Task: estimate the PET-OMat-S (machine-learned potential) result for Ni3N in P-6m2, hexagonal.
Answer: atomic volume 9.7 Å^3/atom

Task: estimate the DFT (LDA) result for TiAgCuSn in F-43m, cubic.
Answer: N(E) within ~0.2 eV of EF 0.993 states/eV per atom and mean carrier speed at the Fermi energy 2.290 10⁵ m/s

Q: What does DFT-HSE06 give for CdHgZn3S5 in R3m, rhombohedral?
A: The calculated Eg (direct) is 1.859 eV and the direction-averaged hole mass mh (harmonic mean) is 0.501 m₀.

Task: estimate the r²SCAN+D3(BJ) result for RbNaAg4Au2S4 in C2/m.
Answer: direction-averaged hole mass mh (harmonic mean) 0.611 m₀

Q: What does DFT-r2SCAN give for InSn2Te3 in P-3m1, trigonal?
A: The N(E) within ~0.2 eV of EF is 0.357 states/eV per atom, the intraband plasma frequency ωp (isotropic average) is 3.829 eV, the basal-plane Drude plasma energy ħω_p is 3.696 eV, the ħω_p,c is 4.082 eV, the orientationally averaged ρλ figure of merit is 26.81 10⁻¹⁶ Ω m² and the basal-plane resistivity scaling figure of merit (ρ0λ) is 27.76 10⁻¹⁶ Ω m².

Task: estimate the PET-MAD-S 1.6 (machine-learned potential) result for CdHg2Zn2S5 in R3m, rhombohedral.
Answer: bulk modulus B 62 GPa

Q: What does PET-OMat-S (machine-learned potential) give for Sc4BiSb3Se4 in I4mm, tetragonal?
A: The G_Hill is 33.29 GPa, the VRH Young's modulus is 82.59 GPa, the highest Γ-point phonon frequency of the simulation cell is 230.0 cm⁻¹, the formation energy referenced to the P4/nmm phases of ScSbSe and ScBiSe is 1.352 meV atom⁻¹, the Poisson's ratio (Voigt–Reuss–Hill average) is 0.240 and the aggregate compressional wave velocity VP is 4.034 km s⁻¹.

Q: What does DFT-r2SCAN give for Al3BSbAs3 in Amm2, orthorhombic?
A: The formation energy is -0.29 eV per atom.

Q: What does DFT-PBEsol give for AuInS2 in P-4m2, tetragonal (remark: without LO-TO splitting)?
A: The highest-frequency Γ mode without LO–TO splitting is 287 cm⁻¹.

Q: What does DFT-HSE06 give for CaMgAl2 in Fm-3m (remark: doubtful: it includes the strain energy of another functional's geometry)?
A: The formation energy is -0.09 eV per atom.

Q: What does DFT-r2SCAN give for Sr4GeTeI2 in P2/m, monoclinic (-3% uniaxial strain along [100])?
A: The longest I–X distance (X = first-shell neighbor) is 3.694 Å and the average Poisson strain is 0.804 %.

Task: estimate the DFT-r2SCAN result for K2AgF5 in P4/mmm, tetragonal.
Answer: atomic volume 18.0 Å^3/atom